DFT-PBEsol predicts that a (100)-oriented MoCs2OCl5 surface (I4mm, No. 107) (3.6 Å thick) has a net magnetic moment μ of 0.11 μB/atom.

r2SCAN+SOC gives As replacing Ge (5-fold site) in Ni2ZrGe3 (I4/mmm, No. 139) (sublattice concentration 1/12) an average DOS within approximately ±0.4 eV of the Fermi level of 0.368 states/eV per atom.

WC gives stannite-type HgCu2SiTe4 a calculated energy gap between occupied and unoccupied states of 0.100 eV.

DFT-PBEsol gives Au2C3Se3 (P-1, No. 2) a calculated VBM–CBM gap of 0.00 eV.

DFT (LDA) predicts that FeTi4 (I4/m, No. 87) has an average DOS within approximately ±0.2 eV of the Fermi level of 1.345 states/eV per atom.

DFT-PBEsol predicts that Ba replacing K in KIBr6 (C2/m, No. 12) (sublattice concentration 1/4) has a substitutional energy of -2.47 eV.

DFT-r2SCAN predicts that Cu4TiGeSe6 (Cm) has a formation energy from the elements of -0.49 eV/atom.

DFT-r2SCAN gives Sb replacing Ge in CdNa2GeSe4 (I-4, No. 82) (sublattice concentration 1/4) a total magnetic moment per cell of 1 Bohr magnetons and a max. atomic spin moment m_s of 0.150 Bohr magnetons.

DFT-PBEsol gives a (001)-oriented Sc2Se3 surface (Fddd, No. 70) (11.4 Å thick) a calculated direct gap E_g,dir of 1.076 eV. Experiment gives bulk Sc2Se3 (Fddd) a band gap of 2.13 eV.

MS-B86bl predicts that In7Au2Ba3 (R-3m, No. 166) (remark: doubtful: it includes the strain energy of another functional's geometry) has a formation energy from the elements of -0.50 eV/atom.

optPBE-vdW predicts that Cd replacing Zn in ZnRh4Hf2Sc (R-3m, No. 166) (sublattice concentration 1/4) has an average DOS within approximately ±0.4 eV of the Fermi level of 0.582 states/eV per atom.

rev-vdW-DF2 gives an atomically thin sheet of rhombohedral CrCl3 (R-3, No. 148) (1-layer-thick film) an E_vac − E_VBM of 6.77 eV.

DFT (LDA) gives a (001)-cut slab of SnGaMn (ca. 12 Å thick) a work function φ of 4.77 eV.

AK13 predicts that Sb replacing As in H2CuFe2As2O10 (P-1, No. 2) (sublattice concentration 1/4) (remark: not the ground state) has a total magnetic moment per cell of 22 Bohr magnetons and a max. atomic spin moment m_s of 4.166 Bohr magnetons.

HSE12s gives a (010)-oriented PtIr2 surface (Cmcm, No. 63) (11.6 Å thick) a calculated VBM–CBM gap of 0.00 eV.

DFT-HSE06 predicts that a (100)-oriented Zr5NO2 surface (C2/c, No. 15) (10.1 Å thick) has a calculated VBM–CBM gap of 0.00 eV.

DFT-HSE06 gives Ta replacing Lu in pyrochlore Sn2Lu2O7 (sublattice concentration 1/8) a calculated max. energy gap near E_F of 2.778 eV and a calculated energy gap between occupied and unoccupied states of 2.778 eV.

MACE-MPA-0 (machine-learned potential) predicts that a neutral Na vacancy (site 2 of 3) in HgNa3F6 (R3, No. 146) (pure-element reservoirs, 30-atom supercell) has a ΔE_f of 5.61 eV.

DFT-r2SCAN gives a (100)-oriented AlCu5Co surface (I4mm, No. 107) (6.5 Å thick) a ⟨d_NN⟩ of 2.437 Å, a height difference between the highest and lowest nuclei in the film of 6.041 Å and a shortest interatomic contact of 2.241 Å.

DFT-r2SCAN gives a (010)-oriented Ni5Ru surface (Pmmn, No. 59) (11.2 Å thick) a net magnetic moment μ of 0.94 μB/atom.

DFT-r2SCAN predicts that a (001)-oriented Sn5As4P surface (I4/mmm, No. 139) (14.2 Å thick) has a surface energy σ of 0.38 J/m^2.

DFT-PBEsol gives F substituting for O in Sc3GaO (Pm-3m) (1 in 7) an average DOS within approximately ±0.4 eV of the Fermi level of 0.683 states/eV per atom.

DFT-PBEsol predicts that Zr2Si (I4/mcm, No. 140) has an average DOS within approximately ±0.4 eV of the Fermi level of 0.599 states/eV per atom.

DFT (LDA) predicts that a (11-20)-oriented CoTiSi4 surface (R-3m, No. 166) (3.6 Å thick) has an average DOS within approximately ±0.2 eV of the Fermi level of 0.542 states/eV per atom.